Simulation summary

Q: What does r2SCAN meta-GGA give for orthorhombic ZnSiN2 (zinc silicon nitride) in Pmc21, orthorhombic?
A: The electronic contribution to the dielectric constant from r2SCAN is 4.82.

Task: estimate the HSE06 hybrid DFT result for rhombohedral Bi2CaTe4 in R-3m, rhombohedral.
Answer: theoretical bandgap 1.08 eV

Q: What does r2SCAN meta-GGA give for hexagonal NaPO3NH3 (monosodium phosphoramidate) in P63, hexagonal?
A: The formation energy is -1.53 eV/atom.

Task: estimate the RPBE result for a cubic InWTi2(110) slab in Fm-3m, cubic (slab: large).
Answer: hydrogen adsorption energy calculated with the RPBE functional -1.00 eV, OH adsorption energy using the revised PBE functional of Hammer, Hansen and Nørskov -1.724 eV and RPBE-calculated ΔE_ads(H) − ΔE_ads(OH) 0.72 eV